Calculated properties

Calculations on W substituting for Al at the Σ5 (310)[001] symmetric tilt grain boundary in CsCl-type NiAl (one solute atom per 0.78 nm²) with DFT-PBEsol (remark: not checked against measurements) yield a segregation energy from a substitutional site in bulk NiAl (negative if bound) (most stable site) of -0.36 eV.